Computed values

formula  symmetry  case  expt.  functional  remark  result
NiW  Pm-3m  fixed NiMn cell  -  PBEsol  -  mean distance to the nearest neighbour 2.484 Å; mean distance from the W site to its 8 nearest neighbours 2.484 Å
Pd6SbSi  P4/mmm  fixed Ni6SiSb cell  -  PBEsol  -  mean distance to the nearest neighbour 2.485 Å; mean distance from the Pd site to its 12 nearest neighbours 2.528 Å
GaBiSe2  P-1  on the lattice of GaBiS2  -  PBEsol  -  mean distance to the nearest neighbour 2.527 Å; mean distance from the Se site to its 4 nearest neighbours 2.533 Å
Ag4BaMg6  P-6m2  +2.25% shear, axes [11-20] and [0001]  -  r²SCAN  -  mean distance to the nearest neighbour 2.872 Å; shortest distance from Ag to its first shell of neighbours 2.738 Å; longest distance from Ag to its first shell of neighbours 2.958 Å
AsBaCdF  P4/nmm  +1.5% strain along [001], no Poisson relaxation  -  PBEsol  -  mean distance to the nearest neighbour 2.713 Å; shortest distance from Ba to its first shell of neighbours 2.650 Å; longest distance from Ba to its first shell of neighbours 2.650 Å
Au3S3Sc3SeTe2  Cm  fixed Au3In3S3Te2Se cell  -  PBEsol  -  mean distance to the nearest neighbour 2.550 Å; mean distance from the Sc site to its 4 nearest neighbours 2.596 Å
CoMo2Ni  P4/mmm  fixed Mo2RhCo cell  -  r²SCAN  -  mean distance to the nearest neighbour 2.674 Å; mean distance from the Ni site to its 12 nearest neighbours 2.683 Å
Al2Co4Ir  R3m  fixed IrCo4Ni2 cell  -  PBEsol  -  mean distance to the nearest neighbour 2.433 Å; mean distance from the Al site to its 12 nearest neighbours 2.516 Å
Fe5Ga2Ge  I4/mmm  on the lattice of Fe5Si2Ge  -  PBEsol  -  mean distance to the nearest neighbour 2.408 Å; mean distance from the Ga site to its 8 nearest neighbours 2.408 Å
Ag2BRh4Sc2  I4/mmm  fixed Sc2Rh4Cu2B cell  -  r²SCAN  -  mean distance to the nearest neighbour 2.187 Å; mean distance from the Ag site to its first shell of neighbours 2.057 Å
BaSrFe2O6  P4/mmm  spins up-up-down  -  PBEsol  -  mean distance to the nearest neighbour 2.072 Å
OPb2S  Pmma  fixed Ba2SO cell  -  r²SCAN  -  mean distance to the nearest neighbour 2.608 Å; mean distance from the Pb site to its 6 nearest neighbours 3.003 Å
AlGa7Se6Te2  P3m1  +2% strain along [1-100], no Poisson relaxation  -  r2SCAN+D3(BJ)  -  mean distance to the nearest neighbour 2.480 Å; shortest distance from Te to its first shell of neighbours 2.608 Å; longest distance from Te to its first shell of neighbours 2.615 Å
Co5Ge2Ni2Si2  P3m1  +2% strain along [11-20], no Poisson relaxation  -  PBEsol  -  mean distance to the nearest neighbour 2.312 Å; shortest distance from Si to its first shell of neighbours 2.240 Å; longest distance from Si to its first shell of neighbours 2.646 Å
AlMg6Sn  P4/mmm  fixed Mg6GaAl cell  -  r²SCAN  -  mean distance to the nearest neighbour 3.024 Å; mean distance from the Sn site to its 12 nearest neighbours 3.092 Å
SrIr2P2  I4/mmm  +3% uniaxial strain along [110], other dimensions held  -  r²SCAN  -  mean distance to the nearest neighbour 2.555 Å; shortest distance from Sr to its first shell of neighbours 3.280 Å; longest distance from Sr to its first shell of neighbours 3.610 Å
NaO6RbTa2  Amm2  fixed KNaTa2O6 cell  -  PBEsol  -  mean distance to the nearest neighbour 2.137 Å; mean distance from the Rb site to its 12 nearest neighbours 2.841 Å
I2OSe  P21/m  fixed SOI2 cell  -  rev-vdW-DF2  -  mean distance to the nearest neighbour 2.233 Å; mean distance from the Se site to its first shell of neighbours 1.648 Å
Ga2Mg2O5  P63/mmc  fixed Mg2In2O5 cell  -  r²SCAN  -  mean distance to the nearest neighbour 2.060 Å; mean distance from the Ga site to its first shell of neighbours 2.117 Å
AuNaS2  C2/m  fixed NaAuSe2 cell  -  PBEsol  -  mean distance to the nearest neighbour 2.570 Å; mean distance from the S site to its 2 nearest neighbours 2.409 Å
CrMoV2  P4/mmm  fixed V2CrMn cell  -  r²SCAN  -  mean distance to the nearest neighbour 2.489 Å; mean distance from the Mo site to its 8 nearest neighbours 2.489 Å
Zr2MoC2  P-6m2  on the lattice of Ti2MoC2  -  r²SCAN  -  mean distance to the nearest neighbour 2.121 Å; mean distance from the Zr site to its first shell of neighbours 2.217 Å
CGeSi4  Imm2  +2.4% strain along [010], no Poisson relaxation  -  r²SCAN  -  mean distance to the nearest neighbour 2.088 Å; shortest distance from Si to its first shell of neighbours 1.914 Å; longest distance from Si to its first shell of neighbours 2.429 Å
Hf2NiSi4V  Pmm2  fixed Hf2TiNiSi4 cell  -  r²SCAN  -  mean distance to the nearest neighbour 2.466 Å; mean distance from the V site to its 12 nearest neighbours 2.786 Å
indium(II) selenide  I4/mmm  -3% (110) biaxial strain, out-of-plane dimension fixed  -  r²SCAN  -  mean distance to the nearest neighbour 2.605 Å; shortest distance from In to its first shell of neighbours 2.605 Å; longest distance from In to its first shell of neighbours 2.960 Å
FeMnMoZn  F-43m  -4.5% (001) biaxial strain, out-of-plane dimension fixed  -  PBEsol  -  mean distance to the nearest neighbour 2.432 Å; shortest distance from Mn to its first shell of neighbours 2.432 Å; longest distance from Mn to its first shell of neighbours 2.432 Å
Co2Mg  Fd-3m  tetrahedral spin order  -  PBEsol  -  mean distance to the nearest neighbour 2.517 Å
β-oxygen  R-3m  -  a = 3.307, c = 11.256 Å (β)  r2SCAN+D3(BJ)  doubtful  mean distance to the nearest neighbour 1.207 Å; lattice constant a 3.354 Å; lattice constant c 11.23 Å; shortest distance from O to another atom 1.207 Å
Na3PO4  I-42m  on the lattice of Ag3PO4  -  r²SCAN  -  mean distance to the nearest neighbour 1.849 Å; mean distance from the Na site to its 4 nearest neighbours 2.341 Å
SrCaCu2F8  I422  on the lattice of SrCaAg2F8  -  r²SCAN  -  mean distance to the nearest neighbour 2.023 Å; mean distance from the Cu site to its 4 nearest neighbours 1.926 Å
Al2GeSe  I-42d  -2.4% (001) biaxial strain, out-of-plane dimension fixed  -  HSE06  -  mean distance to the nearest neighbour 2.426 Å; shortest distance from Ge to its first shell of neighbours 2.401 Å; longest distance from Ge to its first shell of neighbours 2.401 Å
CrMnPd6  P4/mmm  fixed CrMnNi6 cell  -  PBEsol  -  mean distance to the nearest neighbour 2.467 Å; mean distance from the Pd site to its 12 nearest neighbours 2.472 Å